Calculated properties

At the PET-OMat-S (machine-learned potential) level, Fe₂Co₃Mn₃ (Pmmm) shows a V/N of 10.9 Å³ per atom.
According to DFT-PBEsol, Ge8SnSi (Cm) has a density ρ of 5.131 g/cc, an avg. NN distance r_NN of 2.452 Å, an a of 21.06 Å, a cell length b of 4.053 Å, a lattice constant c of 5.734 Å and a conventional-cell β of 105.8 degrees.
At the DFT-PBE level, a neutral Cu interstitial in W2S3Te (P3m1) (24-atom cell) (remark: doubtful) shows a net spin magnetization integrated over the cell of 0.000 μB and a maximum site-projected spin moment of 0.000 μB.
At the DFT-PBE level, an O atom occupying a N lattice site (ON) (site 2 of 2) in Ti₄CN₃ (R3̄m) (16.7% O substitution) shows a density of states within about 0.4 eV of the Fermi energy of 0.437 states/eV per atom.
According to DFT-PBE, neutral antisite Ge on the Al sublattice (GeAl) in LaAlGe (I4₁md) (30-atom supercell) has a density of states within about 0.4 eV of the Fermi energy of 0.370 states/eV per atom.
At the SevenNet-0+D3(BJ) (machine-learned potential) level, neutral antisite Te on the In sublattice (TeIn) in InSbSeTe₂ (R3m) (35-atom supercell, referenced to the pure elements) shows an energy of formation of 0.74 eV.
According to AM05, SnGeSi4 (P3m1) has a calculated HOMO-LUMO energy gap ΔE_HL of 0.126 eV.
According to DFT (LDA), the (0001) facet of Mg₃Au (P6₃/mmc) (12.9 Å thick) (remark: doubtful: it includes the strain energy of another functional's geometry) has a γ_surf of 1.11 J/m^2.
According to DFT (LDA), the (112̄0) facet of InAlPSb (R3m) (8.4 Å thick) has an E_vac − E_VBM of 5.15 eV.
At the RPBE level, a neutral Ge monovacancy (VGe) (site 3 of 3) in ordered Ge₁.₅Si₁.₅N₄ (Pm) (28-atom supercell) shows a net spin magnetization integrated over the cell of 4 μB and a maximum site-projected spin moment of 0.349 μB.
At the DFT (LDA) level, a two-dimensional crystal of TiSnSSe₃ (Pm) (2 layers thick) shows a density of states within about 0.2 eV of the Fermi energy of 0.222 states/eV per atom.
At the DFT-HSE06 level, quartz (SiO₂) (P3₂21) shows a calculated E_g of 7.73 eV. Measurements on it find a band gap of 9.0 eV (quartz, approximate).
According to HSE06@PBE, the (0001) facet of Y₂O₃ (R3̄c) (5.0 Å thick) has an E_vac − E_CBM of 1.07 eV. In experiments on Y2O3 (Ia-3), the electron affinity is 1.84 eV.
According to PBE+D3(BJ), a two-dimensional crystal of ordered MoS₁.₅Se₀.₅ (Cm) (2 layers thick) (remark: doubtful) has an E_vac − E_CBM of 4.60 eV.
At the r²SCAN+rVV10 level, TaNbO₅ (Pmc2₁) (remark: doubtful: it includes the strain energy of another functional's geometry) shows a ΔE_mix vs. Pbam Ta₂O₅ and Pbam Nb₂O₅ of 1.586 meV atom⁻¹.
According to DFT-PBE, the (100) facet of ZrTiN (Pmn2₁) (7.9 Å thick) has a work function Φ of 3.08 eV.
According to AM05, CaIn₂ (P6₃/mmc) (with -2.4% equibiaxial strain applied parallel to (0001)) has a density of states within about 0.4 eV of the Fermi energy of 0.168 states/eV per atom.
According to DFT-PBEsol, a (0001) film of Ni2In3 (about 11 Å thick) has a work function Φ of 4.17 eV.
At the DFT-r2SCAN level, the (100) facet of ordered In₀.₈Ga₀.₂Bi (I4̄m2) (9.6 Å thick) shows a calculated E_g of 0.22 eV.
According to rev-vdW-DF2, a two-dimensional crystal of GeSiO₃ (R3̄) (1L nanosheet) has a hole conductivity effective mass (directional harmonic mean) of 1.716 m_0.
At the DFT-PBE level, the (110) surface of zinc-blende SiGe (F-43m) (7.9 Å film, hydrogen-capped) shows a surface formation energy with respect to the bulk and H₂ molecules of 0.229 J/m^2.
According to DFT-r2SCAN, a neutral Hf monovacancy (v(Hf)) (site 1 of 2) in Hf₂TiVO₈ (P1) (36-atom supercell, referenced to the pure elements) (remark: doubtful) has an energy of formation of 9.99 eV.
According to DFT (LDA), a two-dimensional crystal of SnZnSe₂ (R3m) (2 layers thick) (remark: doubtful) has an E_vac − E_CBM of 5.83 eV.
At the DFT-PBEsol level, Zn substituting for Co in CoPtSi4 (P4/mmm) (1 in 4) shows an a of 3.932 Å, a lattice constant c of 5.662 Å, an average nearest-neighbor distance at the 8-coordinate dopant site of 2.496 Å and a ΔV/V (per-atom volumes) of 3.706 %.
At the DFT-PBE level, GaAlPSb (R3m) shows a calculated E_g of 0.00 eV.
At the DFT-PBE level, a S atom occupying a N lattice site (SN) in rocksalt HfN (Fm3̄m) (6.25% S substitution) shows an a of 4.594 Å, an average nearest-neighbor distance at the 6-coordinate dopant site of 2.469 Å and a ΔV/V (per-atom volumes) of 3.099 %.
At the PET-OMat-S (machine-learned potential) level, neutral antisite Ge on the Si sublattice (GeSi) (site 1 of 2) in ordered Ge₀.₂₅Si₀.₇₅O₂ (C2) (24-atom supercell, referenced to the pure elements) shows an energy of formation of 3.69 eV.
At the DFT-PBE level, the (112̄0) facet of NbP (P6̄m2) (6.7 Å thick) shows an avg. NN distance r_NN of 2.482 Å, a height difference between the highest and lowest nuclei in the film of 5.003 Å and a minimum nearest-neighbour distance of 2.453 Å.
According to DFT (LDA), a two-dimensional crystal of α-GeSe (Pnma) (4 layers thick) has an energy of cleavage of 0.47 J/m^2.
At the DFT-PBE level, the (112̄0) facet of Si₂CGe (P3m1) (7.0 Å thick) shows an E_vac − E_CBM of 4.45 eV.
According to DFT (LDA), the (112̄0) facet of hexagonal WSi₂ (10.0 Å thick) has a work function Φ of 4.75 eV. In experiments on WSi2 (I4/mmm), the work function is 4.7 eV (300 K).
According to DFT-PBE, the (100) facet of TiCuAl₂ (Pmn2₁) (6.2 Å thick) has a work function Φ of 4.37 eV.